Computed values

We ran TASK on Au4Cs2KRbSe4 (Imm2, #44) (+2% axial strain along [100] at fixed cross-section) and found that its calculated electronic band gap is 3.15 eV. When Ag3AsSe4 (P-43m) is calculated with WC, the ΔH_f is 0.01 eV per atom. We ran PET-OMat-S (machine-learned potential) on Pt7Au (Fm-3m) and found that its frequency of the lowest Γ-point optical mode (negative values denote imaginary frequencies) is 74.05 cm^-1. We ran r2SCAN on CCo2 (Pnnm, #58) (remark: without LO-TO splitting) and found that its ω_max(Γ) is 686 cm^-1.